DFT results

Compound, Symmetry, Theory, Remark, Result, experiment
CsGeB3O7, Pna2_1, RPBE, -, theoretical band gap 4.46 eV, band gap 5.76 eV
orthorhombic TbMnO3, -, PBE+U, the highest of several in any direction, LO phonon at Γ 637 cm⁻¹, -